DFT results

Crystal	Symmetry	System	Functional	Remark	Result
RuNbO4	I-4m2	-	r²SCAN	-	mean density of states in a window of roughly ±0.2 eV centred on EF 0.340 states/eV per atom
AuLa	Pm3̄m, #221	-	GGA-PBEsol	-	mean density of states in a window of roughly ±0.2 eV centred on EF 0.917 states/eV per atom; average Fermi velocity 5.770 10⁵ m/s; G_VRH 17.85 GPa; Hill-averaged Young's modulus 49.65 GPa; C11 94.85 GPa; C12 66.06 GPa
RuBC	P6₃mc, #186	-	LAK	-	mean density of states in a window of roughly ±0.2 eV centred on EF 0.553 states/eV per atom
VMoSeTe3	-	sheet	GGA-PBE	-	mean density of states in a window of roughly ±0.2 eV centred on EF 0.628 states/eV per atom; spin polarization around the Fermi energy -16.17 %; maximum atom-resolved spin moment 0.492 Bohr magnetons
Bi₂Pd₄ZrCa	R3̄m, #166	(0001) plane strained biaxially by +0.5%	GGA-PBE	-	mean density of states in a window of roughly ±0.2 eV centred on EF 0.261 states/eV per atom
InTlHg₄Sr₂	R3̄m, #166	under uniaxial strain of -1.2% in the [0001] direction	GGA-PBE	-	mean density of states in a window of roughly ±0.2 eV centred on EF 0.532 states/eV per atom; total energy per atom referenced to zero strain 0.331 meV atom⁻¹; tension-positive uniaxial stress -0.343 GPa
InBTeF₄	F4̄3m, #216	-	GGA-PBEsol	doubtful	mean density of states in a window of roughly ±0.2 eV centred on EF 0.081 states/eV per atom
TiTe2	-	sheet	revPBE	-	mean density of states in a window of roughly ±0.2 eV centred on EF 0.468 states/eV per atom
Li2PdIn	F-43m	-	r²SCAN	-	mean density of states in a window of roughly ±0.2 eV centred on EF 0.354 states/eV per atom; average Fermi velocity 9.336 10⁵ m/s
Mo₂Hf₂CN₃	P6̄m2, #187	under uniaxial strain of +3% in the [112̄0] direction	GGA-PBEsol	-	mean density of states in a window of roughly ±0.2 eV centred on EF 0.495 states/eV per atom; total energy per atom referenced to zero strain 10.83 meV atom⁻¹; tension-positive uniaxial stress 10.38 GPa
RuSi2	Fm-3m	-	SCAN	-	mean density of states in a window of roughly ±0.2 eV centred on EF 0.703 states/eV per atom; average Fermi velocity 5.972 10⁵ m/s
CuAl	R3̄m, #166	(101̄0) plane strained biaxially by +1%	DFT-LDA	-	mean density of states in a window of roughly ±0.2 eV centred on EF 0.316 states/eV per atom
Li2AuCuCd4	R3m	-	RPBE	-	mean density of states in a window of roughly ±0.2 eV centred on EF 0.294 states/eV per atom
NiPdPtFe	Pmmm, #47	-	GGA-PBE	doubtful	mean density of states in a window of roughly ±0.2 eV centred on EF 0.812 states/eV per atom
V₂SSe₃	P3m1, #156	(0001) plane strained biaxially by -1%	PBE+D3(BJ)	-	mean density of states in a window of roughly ±0.2 eV centred on EF 0.425 states/eV per atom; spin polarization around the Fermi energy -18.60 %; maximum atom-resolved spin moment 0.774 Bohr magnetons; total energy per atom referenced to zero strain 2.372 meV atom⁻¹; average in-plane normal stress (+ tensile, − compressive) -1.868 GPa
TiWAl2Co2	Imm2	-	r²SCAN	-	mean density of states in a window of roughly ±0.2 eV centred on EF 1.127 states/eV per atom